Relaxed structures from a DFT study of Si on P's site at the Ga core of the 90° Shockley partial in GaP (F-43m)

They can include metastable forms and reference structures, such as a clean host or a free molecule. Learned potentials proposed many of the starting structures, and made any amorphous part.

The defect in the dipole's cell (Ga288P287Si, charge +2, net moment 1 μB), relaxed in r2SCAN:
576
Lattice="18.8726 -18.9398 0.0166 21.1277 18.9398 -0.0294 0 0 15.4207" pbc="T T T"
P 19.648 -16.177 0.022
Ga 21.844 -15.365 0.027
P 15.075 -13.026 0.016
P 21.746 -13.007 0.017
Ga 17.305 -12.229 0.017
Ga 23.932 -12.168 0.01
P 10.56 -9.874 0.025
P 17.278 -9.865 0.008
P 23.918 -9.822 0.003
Ga 19.505 -9.073 0.006
P 26.158 -6.699 -0.001
Ga 28.378 -5.953 0.017
Ga 8.317 -5.845 0.022
P 28.443 -3.587 0.012
P 34.844 -3.649 -0.006
P 8.311 -3.455 0.026
Ga 3.683 -2.758 0.027
Ga 1.072 0.402 0.029
P 34.082 2.706 0.007
P 7.306 2.895 0.009
Ga 36.31 3.553 -0.005
P 16.028 5.899 -0.006
P 22.676 5.926 -0.006
P 29.426 5.858 0.035
Ga 18.246 6.693 -0.009
Ga 24.921 6.71 0.001
Ga 31.675 6.673 0.004
P 11.671 9.063 -0.011
P 18.285 9.052 -0.001
P 24.967 9.08 0
Ga 13.881 9.819 0.023
Ga 20.5 9.856 -0.007
Ga 27.207 9.877 0.014
P 20.473 12.22 -0.008
P 27.207 12.259 0.001
Ga 16.057 12.944 -0.007
Ga 22.691 13.016 -0.008
P 22.591 15.379 -0.014
Ga 18.137 16.145 -0.017
P 3.336 -0.4 0.093
Ga 7.531 0.583 0.117
Ga 29.41 3.47 0.088
P 13.858 12.163 0.067
Ga 30.666 -2.892 0.224
P 31.268 -0.601 0.752
P 33.335 -0.604 1.644
P 14.419 -0.384 1.835
Ga 23.395 0.409 1.847
Ga 10.49 0.652 1.757
P 16.33 -16.179 1.942
Ga 18.544 -15.373 1.949
P 18.429 -13.017 1.943
P 25.029 -12.939 1.934
Ga 13.914 -12.272 1.945
Ga 20.641 -12.22 1.944
P 13.914 -9.888 1.939
P 20.612 -9.861 1.933
P 27.214 -9.829 1.918
Ga 16.156 -9.086 1.938
Ga 22.821 -9.057 1.933
Ga 29.44 -9.124 1.926
P 29.435 -6.794 1.933
P 9.46 -6.651 1.949
P 16.201 -6.713 1.933
P 22.856 -6.702 1.924
Ga 11.73 -5.891 1.906
Ga 18.445 -5.923 1.927
Ga 25.071 -5.925 1.923
P 18.57 -3.557 1.923
P 25.166 -3.565 1.915
P 11.807 -3.524 1.854
Ga 33.759 -2.925 1.934
Ga 20.816 -2.752 1.913
Ga 27.381 -2.818 1.932
Ga 14.102 -2.742 1.894
P 27.702 -0.459 1.861
P 21.127 -0.397 1.889
Ga 16.688 0.389 1.875
Ga 37.77 0.405 1.902
P 16.988 2.742 1.903
P 4.071 2.775 1.94
P 23.681 2.76 1.902
P 10.456 2.954 1.917
Ga 32.838 3.424 1.935
Ga 19.221 3.548 1.906
Ga 25.967 3.522 1.914
Ga 12.694 3.633 1.904
Ga 6.212 3.67 1.944
P 32.792 5.826 1.923
P 19.34 5.908 1.917
P 26.046 5.895 1.922
P 12.741 5.968 1.916
Ga 14.961 6.703 1.923
Ga 21.567 6.713 1.919
Ga 8.353 6.781 1.885
P 14.979 9.047 1.944
P 21.613 9.077 1.922
P 28.334 9.058 1.942
Ga 17.186 9.836 1.927
Ga 23.844 9.874 1.924
P 17.155 12.191 1.929
P 23.83 12.244 1.921
Ga 19.355 12.996 1.92
Ga 26.063 13.049 1.926
P 19.25 15.357 1.91
Ga 21.444 16.164 1.91
P 21.132 18.526 1.919
Ga 9.44 -9.049 1.956
Ga 31.634 -6.053 2.038
P 4.871 -3.517 1.954
Ga 7.119 -2.693 1.967
Ga 4.473 0.428 1.999
Ga 28.305 6.666 1.966
P 6.823 -0.315 2.14
P 30.486 2.651 2.067
P 31.593 -3.716 2.173
Ga 29.857 0.364 2.374
P 11.264 -0.386 3.69
Ga 26.594 0.386 3.74
Ga 34.309 0.381 3.719
Ga 21.772 -5.913 3.85
P 28.332 -3.762 3.847
P 21.891 -3.552 3.84
Ga 17.467 -2.755 3.845
Ga 24.116 -2.76 3.838
Ga 10.727 -2.717 3.79
P 17.745 -0.398 3.832
P 24.382 -0.404 3.809
P 36.61 -0.421 3.767
Ga 13.489 0.409 3.822
Ga 20.029 0.403 3.821
P 34.053 2.728 3.841
P 13.723 2.767 3.818
P 20.314 2.756 3.83
Ga 36.303 3.54 3.832
Ga 15.939 3.55 3.833
Ga 22.567 3.556 3.83
P 16.033 5.905 3.85
P 22.68 5.921 3.841
P 9.44 6.074 3.827
Ga 18.25 6.695 3.845
Ga 24.926 6.709 3.846
Ga 11.666 6.759 3.843
P 24.973 9.084 3.849
Ga 20.498 9.855 3.849
P 20.469 12.216 3.847
Ga 22.685 13.01 3.846
P 22.579 15.372 3.838
Ga 18.137 16.164 3.828
P 19.654 -16.179 3.876
Ga 21.849 -15.37 3.889
P 15.07 -13.038 3.868
P 21.743 -13.016 3.873
Ga 17.302 -12.239 3.867
Ga 23.934 -12.201 3.877
P 10.56 -9.883 3.878
P 17.28 -9.875 3.861
P 23.903 -9.856 3.863
Ga 12.801 -9.067 3.867
Ga 19.507 -9.079 3.86
Ga 26.109 -9.09 3.852
P 26.117 -6.754 3.852
P 12.832 -6.681 3.856
P 19.55 -6.716 3.851
Ga 28.339 -6.081 3.859
Ga 15.088 -5.899 3.856
Ga 8.341 -5.807 3.88
P 34.851 -3.624 3.877
P 15.185 -3.521 3.853
P 8.356 -3.385 3.891
Ga 3.665 -2.767 3.872
P 3.349 -0.403 3.889
Ga 1.099 0.403 3.854
P 27.065 2.714 3.867
P 7.252 2.917 3.882
Ga 9.409 3.766 3.861
P 29.421 5.851 3.92
Ga 31.676 6.661 3.859
P 11.667 9.089 3.851
P 18.285 9.051 3.85
Ga 13.889 9.807 3.879
Ga 27.216 9.888 3.861
P 13.875 12.141 3.922
P 27.223 12.279 3.853
Ga 16.057 12.959 3.863
Ga 29.395 3.463 3.985
Ga 30.449 -2.92 4.101
Ga 7.721 0.625 4.178
P 29.877 -0.613 4.644
Ga 9.927 0.633 5.279
P 27.799 -0.601 5.507
P 33.43 -0.47 5.694
P 21.113 -0.396 5.749
Ga 23.357 0.42 5.746
Ga 37.745 0.393 5.706
P 10.499 2.875 5.711
Ga 12.698 3.616 5.734
P 21.142 18.536 5.745
P 16.307 -16.189 5.791
Ga 18.529 -15.387 5.801
P 18.42 -13.027 5.797
P 25.028 -12.957 5.816
Ga 13.95 -12.238 5.798
Ga 20.634 -12.23 5.8
P 13.933 -9.868 5.788
P 20.606 -9.87 5.79
P 27.212 -9.822 5.787
Ga 9.44 -9.053 5.806
Ga 16.17 -9.076 5.786
Ga 22.814 -9.065 5.788
Ga 29.436 -9.108 5.8
P 29.435 -6.773 5.807
P 9.454 -6.655 5.806
P 16.213 -6.708 5.773
P 22.846 -6.712 5.78
Ga 11.712 -5.86 5.787
Ga 18.454 -5.921 5.775
Ga 25.06 -5.948 5.779
P 4.816 -3.56 5.8
P 18.579 -3.557 5.761
P 25.133 -3.598 5.774
P 11.764 -3.462 5.789
Ga 27.345 -2.909 5.757
Ga 20.822 -2.751 5.765
Ga 33.743 -2.835 5.79
Ga 7.033 -2.718 5.805
Ga 14.082 -2.724 5.8
Ga 16.687 0.401 5.786
P 4.056 2.771 5.81
P 17.002 2.752 5.764
P 23.66 2.769 5.766
Ga 19.238 3.549 5.762
Ga 25.932 3.548 5.767
Ga 32.921 3.531 5.808
Ga 6.215 3.64 5.827
P 19.345 5.91 5.771
P 26.034 5.913 5.782
P 32.842 5.897 5.785
P 12.745 5.956 5.759
Ga 14.961 6.705 5.78
Ga 21.573 6.706 5.77
Ga 28.29 6.689 5.821
Ga 8.346 6.786 5.769
P 14.981 9.048 5.804
P 21.61 9.069 5.775
P 28.327 9.072 5.796
Ga 17.191 9.831 5.779
Ga 23.839 9.857 5.777
P 17.164 12.181 5.78
P 23.812 12.223 5.774
Ga 19.357 13.005 5.773
Ga 26.039 13.017 5.777
P 19.25 15.368 5.76
Ga 21.447 16.172 5.765
Ga 31.643 -6.041 5.862
P 31.612 -3.701 5.948
P 6.515 -0.392 5.917
P 14.381 -0.359 5.851
Ga 4.314 0.41 5.863
P 30.682 2.697 5.927
Ga 31.289 0.404 6.231
P 9.864 -0.379 7.449
Ga 10.435 -2.71 7.641
P 24.527 -0.399 7.615
Ga 26.84 0.391 7.575
Ga 34.547 0.365 7.576
Ga 9.472 3.674 7.65
P 19.639 -16.181 7.734
Ga 21.833 -15.371 7.744
P 15.077 -13.033 7.726
P 21.742 -13.01 7.73
Ga 17.306 -12.234 7.726
Ga 23.929 -12.171 7.728
P 10.559 -9.874 7.736
P 17.281 -9.869 7.716
P 23.916 -9.824 7.717
Ga 12.804 -9.078 7.714
Ga 19.507 -9.074 7.716
Ga 26.126 -9.04 7.71
P 12.848 -6.697 7.693
P 19.55 -6.71 7.706
P 26.157 -6.693 7.711
Ga 28.379 -5.953 7.727
Ga 8.276 -5.891 7.735
Ga 15.105 -5.925 7.701
Ga 21.773 -5.907 7.706
P 15.229 -3.558 7.687
P 28.443 -3.587 7.722
P 34.846 -3.648 7.704
P 8.197 -3.519 7.739
P 21.896 -3.543 7.695
Ga 3.669 -2.761 7.74
Ga 17.498 -2.769 7.692
Ga 24.125 -2.746 7.694
P 17.815 -0.415 7.673
P 36.759 -0.427 7.669
Ga 1.063 0.397 7.743
Ga 20.052 0.405 7.673
P 27.099 2.735 7.671
P 34.082 2.704 7.718
P 7.328 2.794 7.721
P 20.32 2.759 7.692
P 13.763 2.901 7.692
Ga 36.311 3.548 7.705
Ga 15.992 3.6 7.694
Ga 22.566 3.564 7.694
P 16.057 5.942 7.707
P 22.675 5.923 7.703
P 29.425 5.857 7.745
P 9.452 6.004 7.675
Ga 11.667 6.733 7.689
Ga 18.271 6.717 7.701
Ga 24.918 6.702 7.711
Ga 31.675 6.672 7.714
P 11.669 9.064 7.699
P 18.294 9.07 7.71
P 24.957 9.069 7.71
Ga 13.881 9.82 7.734
Ga 20.507 9.864 7.704
Ga 27.195 9.857 7.724
P 20.472 12.225 7.703
P 27.175 12.231 7.712
Ga 16.059 12.945 7.703
Ga 22.688 13.015 7.703
P 22.582 15.376 7.697
Ga 18.14 16.146 7.694
P 3.316 -0.404 7.808
Ga 7.612 0.422 7.821
Ga 13.472 0.598 7.825
Ga 29.409 3.469 7.798
P 13.859 12.164 7.777
Ga 30.667 -2.892 7.934
P 31.269 -0.601 8.462
Ga 11.035 0.629 9.165
P 33.337 -0.604 9.355
P 11.777 -3.463 9.515
P 25.033 -12.967 9.636
P 13.917 -9.895 9.641
P 20.611 -9.861 9.644
P 27.211 -9.83 9.627
Ga 16.159 -9.092 9.643
Ga 22.819 -9.054 9.643
Ga 29.437 -9.124 9.636
P 29.434 -6.794 9.643
P 16.208 -6.719 9.634
P 22.855 -6.698 9.635
Ga 11.716 -5.858 9.592
Ga 18.45 -5.926 9.633
Ga 25.07 -5.92 9.636
P 18.579 -3.559 9.625
P 25.164 -3.561 9.626
Ga 33.76 -2.925 9.645
Ga 27.381 -2.817 9.642
Ga 14.112 -2.745 9.591
Ga 20.823 -2.749 9.62
P 27.699 -0.458 9.571
P 14.576 -0.405 9.623
P 21.135 -0.395 9.593
Ga 16.804 0.404 9.607
Ga 23.401 0.411 9.554
Ga 37.773 0.403 9.618
P 4.069 2.765 9.648
P 17.02 2.759 9.621
P 23.683 2.762 9.614
P 10.533 2.885 9.567
Ga 32.837 3.423 9.645
Ga 25.968 3.523 9.625
Ga 6.226 3.628 9.622
Ga 19.246 3.558 9.622
Ga 12.712 3.689 9.628
P 32.791 5.825 9.633
P 19.352 5.916 9.629
P 26.047 5.895 9.634
P 12.757 6.008 9.632
Ga 14.978 6.724 9.639
Ga 21.575 6.717 9.631
Ga 8.347 6.78 9.59
P 21.614 9.079 9.634
Ga 17.193 9.846 9.639
Ga 23.843 9.871 9.637
P 17.158 12.198 9.641
P 23.822 12.238 9.634
Ga 19.358 13.001 9.633
Ga 26.052 13.039 9.643
P 19.251 15.36 9.623
Ga 21.446 16.165 9.627
P 21.136 18.527 9.641
P 16.328 -16.181 9.655
Ga 18.541 -15.376 9.663
P 18.428 -13.019 9.654
Ga 13.915 -12.277 9.652
Ga 20.639 -12.221 9.655
Ga 9.441 -9.048 9.668
P 9.455 -6.648 9.656
Ga 31.634 -6.053 9.748
P 4.845 -3.531 9.671
Ga 7.075 -2.693 9.708
Ga 4.463 0.414 9.717
Ga 28.305 6.666 9.677
P 14.987 9.062 9.656
P 28.334 9.058 9.653
P 30.485 2.651 9.777
P 31.594 -3.716 9.883
P 6.759 -0.331 9.856
Ga 29.855 0.364 10.083
P 11.346 -0.368 11.272
Ga 34.309 0.381 11.43
P 12.835 -6.684 11.53
P 15.203 -3.54 11.541
Ga 17.482 -2.76 11.546
Ga 24.115 -2.758 11.55
Ga 10.766 -2.685 11.499
P 24.38 -0.401 11.522
P 36.609 -0.421 11.481
Ga 20.069 0.404 11.542
Ga 26.592 0.386 11.452
P 13.735 2.77 11.526
Ga 36.302 3.54 11.544
Ga 15.945 3.553 11.548
Ga 22.574 3.559 11.546
Ga 9.438 3.725 11.507
P 9.451 6.046 11.508
Ga 18.137 16.164 11.542
P 19.655 -16.18 11.589
Ga 21.851 -15.373 11.592
P 15.07 -13.038 11.578
P 21.743 -13.017 11.582
Ga 17.301 -12.238 11.578
Ga 23.935 -12.203 11.569
P 10.56 -9.882 11.588
P 17.279 -9.874 11.571
P 23.903 -9.857 11.567
Ga 12.802 -9.069 11.559
Ga 19.506 -9.078 11.569
Ga 26.109 -9.09 11.56
P 26.116 -6.754 11.562
P 19.549 -6.715 11.561
Ga 28.339 -6.081 11.57
Ga 15.094 -5.912 11.554
Ga 21.77 -5.91 11.56
Ga 8.35 -5.793 11.592
P 28.331 -3.762 11.557
P 34.851 -3.623 11.589
P 21.89 -3.55 11.551
P 8.378 -3.37 11.598
Ga 3.668 -2.765 11.596
P 3.357 -0.401 11.622
P 17.806 -0.406 11.564
Ga 1.107 0.403 11.58
Ga 13.543 0.399 11.553
P 27.064 2.715 11.578
P 34.052 2.728 11.552
P 20.324 2.76 11.55
P 7.273 2.895 11.566
P 16.041 5.909 11.562
P 22.685 5.924 11.555
P 29.421 5.852 11.631
Ga 18.256 6.698 11.557
Ga 24.93 6.712 11.559
Ga 31.676 6.661 11.57
Ga 11.664 6.768 11.554
P 11.665 9.096 11.563
P 18.289 9.054 11.562
P 24.976 9.087 11.561
Ga 13.889 9.809 11.592
Ga 20.501 9.857 11.562
Ga 27.219 9.894 11.573
P 13.875 12.143 11.634
P 20.471 12.218 11.56
P 27.23 12.286 11.564
Ga 16.058 12.961 11.575
Ga 22.687 13.012 11.561
P 22.582 15.374 11.556
Ga 29.395 3.463 11.696
Ga 30.448 -2.92 11.812
Ga 7.775 0.601 11.834
P 29.876 -0.613 12.354
Ga 9.993 0.617 12.906
P 27.798 -0.602 13.218
P 33.427 -0.47 13.404
Ga 37.743 0.395 13.42
P 10.493 2.886 13.387
Ga 12.689 3.615 13.438
P 16.308 -16.186 13.503
Ga 18.531 -15.384 13.512
P 18.42 -13.025 13.509
P 25.032 -12.944 13.511
Ga 13.948 -12.233 13.506
Ga 20.634 -12.228 13.507
P 13.93 -9.863 13.492
P 20.605 -9.868 13.5
P 27.217 -9.832 13.489
Ga 16.169 -9.075 13.496
Ga 22.813 -9.066 13.494
Ga 29.436 -9.106 13.511
Ga 9.442 -9.048 13.516
P 29.434 -6.772 13.518
P 9.467 -6.651 13.512
P 16.21 -6.709 13.483
P 22.844 -6.713 13.49
Ga 11.735 -5.888 13.472
Ga 18.451 -5.921 13.486
Ga 25.059 -5.949 13.49
P 18.577 -3.558 13.475
P 25.132 -3.598 13.486
P 4.852 -3.541 13.515
P 11.813 -3.519 13.462
Ga 27.343 -2.909 13.468
Ga 14.107 -2.755 13.485
Ga 20.821 -2.752 13.479
Ga 33.741 -2.834 13.501
Ga 7.089 -2.712 13.536
P 14.443 -0.398 13.537
P 21.123 -0.397 13.478
Ga 16.712 0.392 13.498
Ga 23.363 0.42 13.466
P 16.994 2.745 13.481
P 4.068 2.774 13.513
P 23.663 2.77 13.481
Ga 19.229 3.548 13.479
Ga 32.92 3.532 13.518
Ga 25.934 3.55 13.48
Ga 6.218 3.661 13.486
P 19.344 5.908 13.484
P 26.036 5.915 13.494
P 32.842 5.898 13.495
P 12.746 5.956 13.465
Ga 14.959 6.703 13.49
Ga 21.572 6.708 13.483
Ga 28.292 6.692 13.533
Ga 8.36 6.773 13.455
P 14.982 9.046 13.515
P 21.614 9.072 13.487
P 28.331 9.076 13.507
Ga 17.19 9.829 13.49
Ga 23.844 9.864 13.489
P 17.164 12.18 13.492
P 23.824 12.232 13.486
Ga 19.357 13.004 13.485
Ga 26.055 13.032 13.49
P 19.25 15.368 13.473
Ga 21.447 16.172 13.479
P 21.14 18.536 13.462
Ga 31.642 -6.041 13.573
P 6.6 -0.371 13.638
Ga 4.359 0.416 13.582
P 30.682 2.697 13.638
P 31.611 -3.701 13.658
Ga 31.287 0.404 13.941
Si 10.707 -0.322 15.059
P 24.53 -0.402 15.332
Ga 26.841 0.39 15.288
Ga 34.544 0.367 15.286
Ga 9.485 3.69 15.338
Ga 12.807 -9.079 15.425
Ga 26.131 -9.048 15.415
P 12.849 -6.705 15.405
P 19.546 -6.708 15.419
Ga 15.104 -5.925 15.416
Ga 21.771 -5.91 15.418
P 15.225 -3.561 15.405
P 21.893 -3.545 15.409
Ga 17.49 -2.772 15.406
Ga 10.622 -2.689 15.369
Ga 24.123 -2.748 15.407
P 17.8 -0.418 15.403
P 36.753 -0.427 15.379
Ga 20.039 0.403 15.397
Ga 13.194 0.455 15.368
P 27.101 2.734 15.383
P 13.68 2.783 15.386
P 20.315 2.757 15.405
Ga 15.914 3.542 15.403
Ga 22.562 3.566 15.407
P 9.453 6.015 15.38
Ga 11.672 6.731 15.395
